CrNi3Pt4 (space group I4/mmm), -3.6% uniaxial deformation along [001] by TM -> magnetization M 0.6 μB/atom
Se6TeV2 (space group P-31m) by rev-vdW-DF2 -> magnetization M 0.2 μB/atom
Ag2CuFeO8P2 (space group P-4), +1.5% uniaxial deformation along [001] by HSE (remark: doubtful: it relaxed to a cell whose proportions differ from the given one's by over 8%) -> magnetization M 0.4 μB/atom
B2CoFe2 (space group Immm), 5 GPa by GGA-PBEsol -> magnetization M 0.7 μB/atom